Computed values

half-monolayer (2×1) phase of O in triply coordinated sites on W(110), surface W atom (bonded to O and 10 W, and to Cl of the adsorbate; 1.1 Å below the adsorbate-free surface's top heavy atom; one of 4 alike) beside the adsorbed product of the step TiCl4 → TiCl3* + Cl*, adsorption density 0.88 nm⁻² by r2SCAN on r2SCAN+rVV10 geometries (remark: the product may have lower forms) => Bader charge on W in the ground state 0.33 e, q_Bader(W) with the core hole (hole charge included) -0.23 e, range of initial-state W 4f7/2 core-level shifts among like atoms (max − min) 0.26 eV